Computed values

Compound & Method & Remark & Thermochemical threshold energy at 0 K [eV] \\
\hline
electron-attachment-induced cleavage of vapor-phase CCl$_3$Br into neutral CCl$_3$ and the atomic bromine anion & r²SCAN-D4//ωB97X-D3(BJ) & not checked against measurements & -1.25 \\
e + RhCl → Rh+ + Cl- + e (ion-pair production, gas phase) & CCSD(T)//ωB97X-D3(BJ) & not checked against measurements; an atom's spin-orbit lowering may be too small & 7.38 \\